DFT results

Crystal, Space group, Case, Theory, Remark, Result
"Ru(0001) with 0.25 ML of O in hcp hollows, (2×2)", -, "band of the symmetric N-C stretch of CH3 bonded to N (4 modes per cell) at the reacting site after the step Ti(NMe2)4 → Ti(NMe2)3* + NMe2*, A_cell = 1.0 nm²", r2SCAN+rVV10, the product may have lower forms, average bond length for the stretching mode 1.457 Å; longitudinal interatomic force constant (Cartesian IFC) of the bond 18.7 eV/Å²
aqueous-phase hydrolysis of the Ga-N linkage by H3O⁺ in the GaF2(H2O)-NHGa(OH)2(H2O) cluster representing GaN, -, "explicit solvation by 3 extra waters, 1 molar etchant, hydrolytic mechanism", LC-ωPBE-D3(BJ)/SMD//B3LYP-D4, "this method missed its lab check; the change with temperature is unreliable; the metal has fewer neighbors than in many solids, so may react far more easily than its film; the metal may hold too few waters; ωB97M-V's barriers on metals are below measured ones; forms with a further bridge, which can be much lower, were left out", lg(k/s⁻¹) per bond from Eyring theory at 80 °C and c(etchant) = 1 mol/L 1.3; lg(k/s⁻¹) per bond from Eyring theory at 160 °C and c(etchant) = 1 mol/L 1.5
tetragonal Ru-Al compound Ru2Al3, "I4/mmm, #139", "Br bound to the Al vacancy, minimum-energy Al position, Br coordination: 5 Ru + 5 Al", r²SCAN, "rough, from a coarse k-mesh", relaxation volume 5.7 Å3
aluminum nitride, -, "substitutional manganese impurity at the aluminum site, charge -1, spin 5/2, about C3v symmetry, nucleus: N with 3 Al at 1.84 to 1.85 Å and 1 Mn at 2.06 Å, 2.06 Å from the atom with the most spin, mean of 3 alike", HSE06, -, ¹⁴N principal hyperfine coupling constant (smallest in magnitude) 0.45 MHz; nitrogen-14 hyperfine interaction tensor eigenvalue with the middle absolute value 0.56 MHz; ¹⁴N HFC tensor principal value of greatest magnitude 1.18 MHz; core-polarization correction to the ¹⁴N Fermi-contact hyperfine coupling -0.39 MHz